Calculated properties

r²SCAN-D4/SMD//B3LYP-D4 predicts that Si-O hydrolysis in Si(NHSiH3)2(OH)-OSiH3 (SiON cluster model, aqueous, H3PO4-assisted) (with 3 extra explicit water molecules and 1 M etchant, via an associative route) (remark: this method missed its lab check; the change with temperature is unreliable) has a base-10 logarithm of the per-bond Eyring rate in s⁻¹ at 80 °C and an etchant concentration of 1 mol L⁻¹ of 1.8 and a base-10 logarithm of the per-bond Eyring rate in s⁻¹ at 160 °C and an etchant concentration of 1 mol L⁻¹ of 1.8.

r²SCAN-D4/SMD//B3LYP-D4 gives the aqueous cleavage of the Hf-O bond of Hf(OH)3-OY(OH)2(H2O) (a cluster model of doped or mixed HfO2) by HF2⁻ (extra explicit waters: 3, etchant: 1 M, path: new group binds to the metal first) (remark: this method missed its lab check; the change with temperature is unreliable; rough, as its top isn't a saddle; the metal has fewer neighbors than in many solids, so may react far more easily than its film; the metal may hold too few waters; ωB97M-V's barriers on metals are below measured ones; forms with a further bridge, which can be much lower, were left out) a base-10 logarithm of the per-bond Eyring rate in s⁻¹ at 80 °C and an etchant concentration of 1 mol L⁻¹ of 6.0.